First-principles data

Compound, Symmetry, Case, Theory, Net moment [μB per atom]
Ti₅Co₆Ta, "Cmmm, no. 65", at p = 20 GPa, DFT-LDA, 0.00
MnMoSe₄, "C2/m, no. 12", lattice parameters set to CrMnSe₄ values, r2SCAN+rVV10, 0.78